Relaxed structures from a DFT study of Ga on As's site next to interstitial H in GaAs (F-43m)

They can include metastable forms, forms that only their symmetry keeps from distorting, and reference structures, such as a clean host or a free molecule. Many lattices were held, and may come from another functional. Learned potentials proposed many of the starting structures, and made any amorphous part.

A supercell with the defect (107 As, 109 Ga and 1 H atoms, net moment 1 μB), relaxed in HSE06:
217
Lattice="0 0 -17.0037 17.0042 0 0 0 -17.0043 0" pbc="T T T"
Ga 16.993 -16.985 -17.001
Ga 0.004 -11.334 -16.997
Ga 2.85 -8.506 -16.99
Ga 14.146 -8.524 -17
Ga 5.688 -5.68 -16.999
Ga 11.336 -5.666 -16.999
Ga 14.157 -2.818 -16.998
H 1.866 -3.849 -16.828
As 1.413 -15.58 -15.587
As 7.075 -15.597 -15.588
As 12.733 -15.566 -15.591
As 4.251 -12.753 -15.587
As 9.909 -12.763 -15.588
As 15.586 -12.752 -15.586
As 1.42 -9.918 -15.582
As 7.106 -9.939 -15.589
As 12.736 -9.936 -15.577
As 4.306 -7.129 -15.584
As 9.92 -7.087 -15.586
As 7.095 -4.255 -15.587
As 12.752 -4.249 -15.583
As 4.237 -1.436 -15.566
As 9.919 -1.416 -15.587
As 15.537 -1.362 -15.593
As 15.549 -7.122 -15.544
Ga 1.286 -4.391 -15.34
Ga 14.139 -16.971 -14.167
Ga 5.661 -14.177 -14.17
Ga 11.325 -14.165 -14.168
Ga 17 -14.167 -14.164
Ga 2.838 -11.336 -14.165
Ga 8.507 -11.349 -14.167
Ga 14.17 -11.34 -14.163
Ga 5.703 -8.532 -14.166
Ga 11.33 -8.505 -14.163
Ga 2.876 -5.729 -14.191
Ga 8.506 -5.674 -14.163
Ga 5.663 -2.872 -14.156
Ga 11.335 -2.831 -14.166
Ga 16.921 -2.803 -14.202
Ga 2.797 -0.01 -14.16
Ga 8.497 -0.006 -14.169
Ga 0.019 -8.508 -14.141
Ga 14.158 -5.655 -14.141
As 4.24 -15.6 -12.76
As 9.913 -15.589 -12.754
As 1.417 -12.753 -12.751
As 7.082 -12.761 -12.754
As 12.749 -12.755 -12.75
As 9.919 -4.251 -12.75
As 1.381 -1.424 -12.751
As 7.075 -1.426 -12.758
As 15.582 -15.583 -12.748
As 4.256 -9.922 -12.749
As 9.916 -9.926 -12.749
As 15.586 -9.925 -12.745
As 1.447 -7.109 -12.726
As 7.092 -7.092 -12.744
As 12.743 -7.09 -12.743
As 4.259 -4.286 -12.738
As 15.56 -4.229 -12.726
As 12.749 -1.413 -12.75
Ga 0.004 -5.669 -11.351
Ga 2.825 -2.846 -11.356
Ga 16.998 -17.001 -11.326
Ga 2.832 -14.175 -11.337
Ga 8.499 -14.174 -11.336
Ga 14.167 -14.169 -11.331
Ga -0.001 -11.341 -11.328
Ga 5.668 -11.342 -11.336
Ga 11.336 -11.338 -11.332
Ga 2.834 -8.524 -11.312
Ga 8.505 -8.508 -11.33
Ga 14.17 -8.503 -11.331
Ga 5.681 -5.673 -11.318
Ga 11.33 -5.671 -11.327
Ga 8.499 -2.837 -11.335
Ga 14.148 -2.835 -11.313
Ga 5.661 -0.007 -11.339
Ga 11.331 0 -11.336
As 1.414 -15.583 -9.914
As 7.082 -15.59 -9.924
As 12.749 -15.587 -9.918
As 4.25 -12.757 -9.921
As 9.917 -12.755 -9.919
As 15.584 -12.754 -9.914
As 1.415 -9.935 -9.903
As 7.084 -9.924 -9.918
As 12.753 -9.92 -9.916
As 4.255 -7.094 -9.911
As 9.918 -7.09 -9.912
As 15.59 -7.083 -9.923
As 1.415 -4.253 -9.923
As 7.096 -4.254 -9.907
As 12.738 -4.254 -9.904
As 4.241 -1.427 -9.93
As 9.916 -1.417 -9.92
As 15.579 -1.414 -9.912
Ga 14.166 -17.002 -8.499
Ga 5.669 -14.172 -8.507
Ga 11.335 -14.17 -8.502
Ga 17.001 -14.168 -8.497
Ga 2.836 -11.343 -8.498
Ga 8.503 -11.338 -8.501
Ga 14.17 -11.334 -8.497
Ga 0 -8.501 -8.503
Ga 5.67 -8.508 -8.498
Ga 11.339 -8.503 -8.497
Ga 2.835 -5.669 -8.507
Ga 8.507 -5.671 -8.494
Ga 14.173 -5.67 -8.504
Ga 0 -2.835 -8.506
Ga 5.666 -2.835 -8.508
Ga 11.332 -2.832 -8.499
Ga 2.834 -0.003 -8.508
Ga 8.501 0.001 -8.507
As 4.251 -15.586 -7.093
As 9.917 -15.587 -7.087
As 15.583 -15.585 -7.084
As 7.085 -12.755 -7.087
As 12.752 -12.752 -7.084
As 1.415 -12.748 -7.085
As 4.252 -9.923 -7.083
As 9.92 -9.92 -7.084
As 15.587 -9.915 -7.083
As 1.418 -7.084 -7.086
As 7.087 -7.09 -7.084
As 12.758 -7.085 -7.084
As 4.252 -4.252 -7.088
As 9.927 -4.253 -7.088
As 15.587 -4.25 -7.086
As 1.416 -1.416 -7.088
As 7.085 -1.416 -7.094
As 12.749 -1.415 -7.084
Ga 5.672 -17 -5.679
Ga 11.335 -17.001 -5.668
Ga 2.838 -14.159 -5.684
Ga 8.503 -14.169 -5.67
Ga 14.169 -14.166 -5.666
Ga -0.001 -11.33 -5.667
Ga 5.671 -11.338 -5.667
Ga 11.338 -11.335 -5.666
Ga 2.836 -8.503 -5.671
Ga 8.505 -8.504 -5.666
Ga 14.174 -8.498 -5.663
Ga 0.002 -5.666 -5.67
Ga 5.669 -5.671 -5.674
Ga 11.34 -5.669 -5.671
Ga 2.84 -2.829 -5.674
Ga 8.517 -2.83 -5.688
Ga 14.169 -2.832 -5.672
Ga 17.002 0.001 -5.674
As 1.41 -15.56 -4.28
As 7.085 -15.586 -4.255
As 12.752 -15.584 -4.252
As 4.252 -12.755 -4.253
As 9.92 -12.752 -4.252
As 15.586 -12.745 -4.252
As 7.087 -9.92 -4.251
As 4.252 -7.087 -4.252
As 9.926 -7.087 -4.253
As 7.116 -4.258 -4.285
As 1.421 -4.246 -4.256
As 12.749 -4.247 -4.255
As 4.26 -1.409 -4.263
As 9.916 -1.414 -4.254
As 15.584 -1.415 -4.254
As 1.421 -9.917 -4.249
As 12.756 -9.916 -4.25
As 15.593 -7.077 -4.243
Ga 2.841 -16.955 -2.883
Ga 5.724 -2.826 -2.888
Ga 8.504 -16.998 -2.836
Ga 14.168 -17.001 -2.835
Ga -0.001 -14.161 -2.838
Ga 5.673 -14.168 -2.836
Ga 11.338 -14.166 -2.835
Ga 2.838 -11.338 -2.834
Ga 8.505 -11.335 -2.835
Ga 14.173 -11.328 -2.832
Ga 0.007 -8.496 -2.829
Ga 5.671 -8.504 -2.834
Ga 11.341 -8.501 -2.833
Ga 2.841 -5.658 -2.841
Ga 8.512 -5.67 -2.84
Ga 14.163 -5.661 -2.839
Ga 0.007 -2.828 -2.844
Ga 11.331 -2.83 -2.838
As 4.338 -4.257 -1.487
As 1.409 -1.341 -1.482
As 4.253 -15.584 -1.419
As 9.919 -15.583 -1.419
As 15.583 -15.575 -1.426
As 1.417 -12.751 -1.417
As 7.086 -12.752 -1.419
As 12.754 -12.748 -1.419
As 4.253 -9.921 -1.419
As 9.923 -9.919 -1.419
As 15.593 -9.912 -1.409
As 1.433 -7.073 -1.4
As 7.098 -7.09 -1.425
As 12.756 -7.081 -1.413
As 9.921 -4.251 -1.418
As 15.578 -4.231 -1.418
As 7.089 -1.415 -1.42
As 12.744 -1.411 -1.423
Ga 2.982 -2.693 -0.223
Ga 11.332 -17 -0.001
Ga 2.835 -14.167 -0.001
Ga 8.494 -14.177 -0.003
Ga 14.167 -14.164 -0.001
Ga 5.671 -11.338 0.001
Ga 11.327 -11.346 -0.001
Ga 8.508 -8.507 0
Ga 16.898 -5.745 -0.027
Ga 8.506 -2.834 -0.001
Ga 5.658 -0.011 0.001
